First-principles data

r²SCAN+rVV10 predicts that AgCu4Ta [F-43m] has a ΔH_f of 0.10 eV atom⁻¹.